Calculated properties

one-shot HSE06 on r²SCAN+rVV10 orbitals and geometries gives an isolated slab with 12 metal-atom layers built from bulk ferroelectric Pca21 HfO2 in the (011) orientation (polar axis: c, cell area: 37 Å², adsorbed H2O: 3 per face, H⁺ moved from positive to negative face: 1) (remark: not checked against measurements) a surface energy (mean of both faces, relative to the crystal and free H2O at 0 K) of -0.07 J/m², an energy relative to the bulk monoclinic (P21/c) phase and free H2O at 0 K of 57.6 meV per cation, an energy of the crystal that it was cut from relative to the bulk monoclinic (P21/c) phase of 71.9 meV per cation and an energy change from the bare film (per cell, taking up H2O, negative if favorable) of -9.409 eV.
HSE06 on r²SCAN+rVV10 geometries predicts that an antipolar Pbca Hf0.5Zr0.5O2 (100) slab in vacuum (6 cation layers) (indices in the a, b, c = 10.0, 5.2, 5.1 Å setting, Hf/Zr alternating plane by plane, after adsorption of 3 H2O per side per 27 Å² cell) (remark: the same calculation in r2SCAN+rVV10 missed its lab check) has a surface energy (mean of both faces, relative to the crystal and free H2O at 0 K) of -0.30 J/m² and an energy change from the bare film (per H2O taken up, negative if favorable) of -1.184 eV.
PBEsol on r²SCAN+rVV10 geometries gives an isolated slab with 6 metal-atom layers built from bulk ferroelectric Pca21 ZrO2 in the (001) orientation (polar axis along c, under -1.5% biaxial strain, 1 OH⁻ adsorbed on the positive surface and 1 H⁺ on the negative surface per 26 Å² cell) (remark: not checked against measurements) a surface energy (mean of both faces, relative to the equally strained crystal and free H2O at 0 K) of 1.16 J/m², an energy relative to the bulk monoclinic (P21/c) phase without strain and free H2O at 0 K of 378.3 meV per cation and an energy of the equally strained crystal that it was cut from relative to the bulk monoclinic (P21/c) phase without strain of 66.6 meV per cation.